Task: estimate the MS2 result for PdCo (Pmma) ((001) in-plane biaxial strain of -1.5%).
Answer: magnetization M 1.14 μB per atom
Measurements on unstrained PdCo (phase not stated) find a saturation moment per atom of 1.16 μB.

Q: What does HSEsol give for Co2MnCrZr2 (Cmcm) (+3% biaxial (100) strain at constant perpendicular cell length)?
A: The magnetization M is 1.16 μB per atom.

Task: estimate the LDA result for NbTaCr2C4 (Imma) (62% unlike-species pairs, Imma ordering) (remark: not the ground state).
Answer: magnetization M 0.34 μB per atom

Q: What does PBEsol give for CoIr2Ru (Pmmm) (spin spiral, turn angle 120°) (remark: doubtful)?
A: The magnetization M is 0.00 μB per atom.

Q: What does HSEsol give for VCr2CdO6 (R3) (uniaxial strain ∥ [11-20]: +3%, transverse dimensions constant)?
A: The magnetization M is 0.70 μB per atom.

Q: What does PBEsol give for IrFeMg (Imma) (↑↓↑↓ spin order)?
A: The magnetization M is 0.00 μB per atom.

Q: What does LDA give for AuNi2 (P-3m1)?
A: The magnetization M is 0.38 μB per atom.

Task: estimate the PBEsol+U result for PrCsS2 (R-3m) (pressure: 1 GPa) (remark: doubtful: the cell isn't fully relaxed).
Answer: magnetization M 0.50 μB per atom

Task: estimate the AM05 result for BiVO3 (Pm-3m) (using the AlBiO3 cell parameters).
Answer: magnetization M 0.00 μB per atom

Task: estimate the r2SCAN result for VCo4Ga3 (Cmcm).
Answer: magnetization M 0.26 μB per atom

Task: estimate the LDA result for GaIr2U2 (P4/mbm).
Answer: magnetization M 0.02 μB per atom

Task: estimate the v2-sregTM result for Ni4PtMn2Fe (Pmmm) (remark: not the ground state).
Answer: magnetization M 1.64 μB per atom

Task: estimate the PBEsol+SOC result for SnNi4SiO8 (F-43m) (spin-parallel state).
Answer: magnetization M 0.57 μB per atom

Q: What does PBEsol give for Ni3Co2 (C2/m)?
A: The magnetization M is 1.04 μB per atom.

Task: estimate the PBEsol result for CeCoSi (P4/nmm) (+1.5% uniaxial strain along [001], other dimensions held).
Answer: magnetization M 0.40 μB per atom

Q: What does r2SCAN give for InFe2Si (P4/mmm) ((110)-layered antiferromagnetic order)?
A: The magnetization M is 0.00 μB per atom.

Task: estimate the r2SCAN result for Hf2TiVO8 (Pmm2).
Answer: magnetization M 0.08 μB per atom

Q: What does AM05 give for Al4Co5Ti3 (Pmm2)?
A: The magnetization M is 0.06 μB per atom.

Task: estimate the N12 result for MnFe3PtNi3 (Cm) (+3.6% shear strain between [010] and [001]) (remark: not the ground state).
Answer: magnetization M 1.44 μB per atom

Q: What does HSE06 give for C4H12Cl2CoN20 (P4nc) (pressure: 8 GPa)?
A: The magnetization M is 0.03 μB per atom.

Q: What does LDA give for MnNi (P4/mmm)?
A: The magnetization M is 0.00 μB per atom.

Q: What does LDA give for W2Fe3As (P63/mmc) (on the lattice of W2Fe3P)?
A: The magnetization M is 0.20 μB per atom.

Q: What does HSE06 give for ZnCo2Lu3 (P4/mmm)?
A: The magnetization M is 0.20 μB per atom.

Q: What does HLE16 give for CrRbI3 (C2/m) (ferromagnetic)?
A: The magnetization M is 0.80 μB per atom.